Task: estimate the r2SCAN+rVV10 result for C22H10Cl4N2 (P-1) (at 1.5 GPa).
Answer: calculated smallest direct gap 1.435 eV

Q: What does r²SCAN give for BiMnO3 (C2/c) (spins alternating (100) planes)?
A: The density is 8.518 g/cm³ and the mean distance to the nearest neighbour is 2.000 Å.
Measurements on BiMnO3 (perovskite) find a density of 8.43 g/cm³ (from unit-cell volume).